1. AcAg (Pm-3m): r2SCAN meta-GGA net magnetic moment μ 0.00 μB per atom
2. ordered inverse spinel magnesium orthostannate (P4_122): r2SCAN meta-GGA net magnetic moment μ 0.00 μB per atom
3. BaMg2Bi2 (P-3m1): r2SCAN+rVV10 net magnetic moment μ 0.00 μB per atom
4. Sc2Ir2Al (C2/c): r2SCAN meta-GGA net magnetic moment μ 0.00 μB per atom
5. Heusler Ni2ZrAl: DFT (PBE) net magnetic moment μ 0.00 μB per atom
6. Gd3Y2Pt2Sb (I-42m): DFT (PBE) net magnetic moment μ 2.73 μB per atom
7. NpAl2 (Fd-3m): r2SCAN meta-GGA net magnetic moment μ 0.00 μB per atom [experiment: saturation moment per atom = 0.533 μB (cubic, magnetization)]
8. CeNiBi (P6_3/mmc): r2SCAN+rVV10 net magnetic moment μ 0.34 μB per atom